Simulation summary

Crystal, Space group, Theory, Lowest Γ-point phonon frequency excluding acoustic modes (imaginary reported as negative) [1/cm]
SnGe4C, I-4m2, PET-OMat-S (machine-learned potential), 52.81